* fluorite-type ScH2 (space group Fm-3m): r²SCAN interband ε2 (0.5 eV) 0.00, interband ε2 (0.75 eV) 0.00, interband ε2 (1 eV) 0.00, interband ε2 (1.25 eV) 0.11, interband ε2 (1.5 eV) 1.2, interband ε2 (2 eV) 8.6